NpO3F [Cmcm, no. 63]; r2SCAN+rVV10; formation energy: -2.71 eV atom⁻¹
Y2UO6 [P-3m1, no. 164]; DFT-r2SCAN; formation energy: -3.72 eV atom⁻¹
PrRu2P2 [I4/mmm]; DFT-r2SCAN; formation energy: -1.11 eV atom⁻¹
Ni2FeSe4 [C2/m, no. 12]; DFT-r2SCAN; formation energy: -0.34 eV atom⁻¹
Sr2AlH4I3 [Pc, no. 7]; r2SCAN+rVV10; formation energy: -1.00 eV atom⁻¹
BaRuGe [P4/nmm, no. 129]; DFT-PBE; formation energy: -0.44 eV atom⁻¹
ordered Cs0.5Li0.5ZrS2 [R-3m, no. 166]; DFT-PBE; formation energy: -1.50 eV atom⁻¹
UV2Si2C [P4/mmm]; DFT-r2SCAN; formation energy: -0.61 eV atom⁻¹
rock-salt HfN [Fm-3m, no. 225]; DFT-r2SCAN; formation energy: -1.88 eV atom⁻¹; vs observed: formation enthalpy -373.6 kJ/mol (cubic, 298 K)
KCaH3 [Pm-3m]; DFT-r2SCAN; formation energy: -0.48 eV atom⁻¹
pyrochlore Cd2Ta2O7; DFT-r2SCAN; formation energy: -2.50 eV atom⁻¹
La2MgSnO6 [R-3, no. 148]; DFT-r2SCAN; formation energy: -3.06 eV atom⁻¹